Computed values

Q: What does r²SCAN give for paraguanajuatite (Bi2Se3)?
A: The calculated band gap is 0.40 eV.
Experiment gives it a band gap of 0.27 eV (tetradymite, 298 K).

Task: estimate the AM05 result for ordered CdS0.75Se0.25(11-20) surface (P3m1) (8.5 Å thick).
Answer: calculated band gap 1.94 eV